fluorite-type MgF2 | PBEsol | shear modulus (VRH average) 38.24 GPa | Young's modulus (Voigt–Reuss–Hill average) 103.1 GPa | elastic tensor component C11 279.7 GPa | elastic tensor component C12 29.21 GPa | elastic tensor component C44 12.19 GPa [observed: MgF2 (P42/mnm): shear modulus 53.9 GPa, Young's modulus 110 GPa]
Al5CuCo (space group Cm), uniaxially strained by +1.2% along [010] | r2SCAN | N(E) within ~0.2 eV of E_F 0.327 states/eV per atom | elastic strain energy 1.368 meV per atom | uniaxial normal stress (compression negative) 2.645 GPa
InAlPAs (space group R3m), +2% biaxial strain in the (0001) plane | PBEsol (remark: without LO-TO splitting) | ω_max(Γ) 354 cm^-1
BiTaO4 (space group Cmc21), -0.75% uniaxial strain along [100] | PBE | lattice constant a 3.914 Å | lattice constant b 15.56 Å | unit cell dimension c 5.720 Å | crystal density 8.652 g/cm³ | mean NN distance 2.038 Å | d_min(O–first shell) 1.890 Å [observed: unstrained BiTaO4 (phase not stated): density 9.149 g/cm³ (from XRD lattice parameters)]
SnBaN3 (space group Pm-3m), at 3 GPa | PBE (remark: without LO-TO splitting) | ω_max(Γ) 641 cm^-1
Fe2Co4InPb (space group R-3m) | SevenNet-0 (machine-learned potential) | wavenumber of the lowest-lying optical phonon at the Brillouin zone centre (negative if imaginary) 48.14 cm^-1
ordered In0.75Ga0.25Se (space group P3m1), uniaxially strained by +2.4% along [1-100] | PBE+D3(BJ) | elastic strain energy 2.908 meV per atom | uniaxial normal stress (compression negative) 1.374 GPa
Rb2KAsF6 (space group Fm-3m), on the lattice of Rb2KInF6 | r2SCAN | theoretical min. direct gap 4.975 eV